DFT results

MACE-MPA-0 (machine-learned potential) run on ordered Cs₀.₅K₀.₅LiSe (P4mm, No. 99) finished: lowest optical phonon at the zone centre (negative if imaginary) = 63.69 cm⁻¹